Simulation summary

Crystal, Symmetry, Case, Theory, Remark, Result
trigonal Si₇Zr₁₀, "P3̄1m, #162", "neutral zirconium-site vacancy (V_Zr) (site 1 of 3), in the silicon-rich limit, using a cell of 34 atoms", SevenNet-l3i5 (machine-learned potential), -, E_f 1.46 eV
monoclinic BaLi₂SSe₂SiTe, "Cm, #8", -, DFT (r2SCAN), -, bulk modulus B_0 34 GPa
monoclinic Ge₂SbSe₃, "P2₁/m, #11", -, r2SCAN+rVV10, -, mean layer spacing 6.327 angstrom
tetragonal In₅Ti₂, "P4/mbm, #127", "silver substitutional on titanium (Ag_Ti), 1/8 substitution", MACE-MPA-0 (machine-learned potential), -, substitution energy 0.96 eV
monoclinic Ge₂MgO₇Zr, "C2, #5", "neutral oxygen-site vacancy (V_O) (site 3 of 4), calculated in a cell of 33 atoms", hybrid DFT (HSE06), -, calculated largest E_g near the Fermi energy 5.022 eV; calculated HOMO-LUMO gap 5.022 eV
trigonal CaSnSr, "P31m, #157", -, MS2, -, calculated HOMO-LUMO gap 0.065 eV
monoclinic ordered Sc₀.₅Ga₀.₂₅Al₀.₂₅N, "C2/m, #12", -, DFT (r2SCAN), -, calculated energy gap 1.54 eV
monoclinic Cu₂InS₂Se(0 1 0) surface, "Cc, #9", slab thickness = 17.4 Å, r2SCAN+D3(BJ)-ATM, -, electron work function 5.62 eV
orthorhombic CGa₂Ta₄, "Pbam, #55", -, r2SCAN+SOC, -, heat of formation -0.41 eV per atom
orthorhombic CuHfInSe₃, "Cmcm, #63", "neutral copper-on-hafnium antisite (Cu_Hf), calculated in a cell of 36 atoms", hybrid DFT (HSE06), -, calculated largest E_g near the Fermi energy 0.904 eV; calculated HOMO-LUMO gap 0.000 eV
triclinic Pd₁₃Pt₂, "P1̄, #2", "neutral palladium-site vacancy (V_Pd) (site 6 of 7), in the palladium-rich limit, using a cell of 30 atoms", DFT (PBEsol), -, E_f 1.38 eV
Bi2SbTe, R-3m, "(10-10) surface, 5.3 Å film", DFT (r2SCAN), doubtful: it includes the strain energy of another functional's geometry, surface energy σ 0.20 J m⁻²
ZnCuW2S8, C2, -, rev-vdW-DF2, -, heat of formation -0.41 eV per atom
RaBiO2I, C2/c, "S substituting for O, 1 in 12", MS-B86bl, doubtful: it includes the strain energy of another functional's geometry, substitution energy 2.27 eV
hexagonal Sn₂Ta(0001) surface, "P6₄22, #181", slab thickness = 9.8 Å, DFT (r2SCAN), -, mean nearest-neighbour (NN) spacing 2.827 angstrom; distance between the top and bottom atomic planes of the slab 7.878 angstrom; minimum distance between any two atoms 2.746 angstrom
tetragonal Al₂Ga₂Mg, "I4/mmm, #139", -, DFT (PBEsol), -, lowest optical-branch frequency at the BZ center (negative for an imaginary mode) 48.25 1/cm
orthorhombic S₂SeY₂(1 0 0) surface, "Immm, #71", slab thickness = 12.0 Å, DFT (PBEsol), -, surface energy σ 1.00 J m⁻²
tetragonal AgCr₄MnSe₈, "I4̄m2, #119", "chlorine substitutional on selenium (Cl_Se) (next to 3 Cr and 1 Mn), 1/16 substitution", hybrid DFT (HSE06), -, net μ_spin per cell 33 μB; maximum local spin moment 4.475 μB
orthorhombic barium manganese fluoride, "Cmc2₁, #36", -, PBEsol+U, not the ground state, calculated largest E_g near the Fermi energy 3.081 eV; calculated HOMO-LUMO gap 3.081 eV
ZnGeO3, Pnma, "Cu substituting for Zn, 1 in 8", DFT (r2SCAN), -, substitution energy 2.26 eV
monoclinic Cd₅S₅TeZn, "Cm, #8", "indium substitutional on cadmium (In_Cd) (site 2 of 5), In doping level: 20%", hybrid DFT (HSE06), -, calculated largest E_g near the Fermi energy 0.925 eV; calculated HOMO-LUMO gap 0.000 eV
monoclinic AsBa₂OPZn₂, "Cm, #8", -, SevenNet-l3i5 (machine-learned potential), -, bulk modulus B_0 44 GPa
monoclinic MoO₂Rb₂S₂, "C2/c, #15", "vanadium substitutional on molybdenum, 1/4 substitution", hybrid DFT (HSE06), -, substitution energy -0.11 eV
hexagonal AuC₃Ta₄, "P6₃/mmc, #194", "boron substitutional on carbon (B_C) (site 2 of 2), B doping level: 16.7%", vdW-DF2, -, density of electronic states g(E) within roughly 0.4 eV on either side of the Fermi level 0.410 states/eV per atom